Computed values

Mg₂Co₄GeO₈ [No. 139] | r²SCAN+U | magnetic moment: 0.0 μB/atom
vanadium(II) bromide [No. 164] | r²SCAN+rVV10 | magnetic moment: 0.0 μB/atom
Cs₂BiSbO₄ [No. 5] | r²SCAN+rVV10 | magnetic moment: 0.0 μB/atom
Ce₂HfO₆ [No. 139] | r²SCAN+rVV10 | magnetic moment: 0.0 μB/atom
SbTe2 [C2/m] | r²SCAN+rVV10 | magnetic moment: 0.0 μB/atom
Lu₃CuSiS₇ [No. 146] | r²SCANh | magnetic moment: 0.0 μB/atom
LiNiSbO₄ [No. 74] | r2SCAN | magnetic moment: 0.0 μB/atom
CaPtTeO₆ [No. 149] | r²SCAN+rVV10 | magnetic moment: 0.0 μB/atom
BaPb₂BrF₅ [No. 129] | r2SCAN | magnetic moment: 0.0 μB/atom
Eu₂MgSiO₆ [No. 225] | PBE | magnetic moment: 1.2 μB/atom
Na₂HgS₂ [No. 139] | r2SCAN | magnetic moment: 0.0 μB/atom
Rb4VP2H2 [I4/mmm] | r2SCAN (remark: the magnetic order is undecided) | magnetic moment: 0.1 μB/atom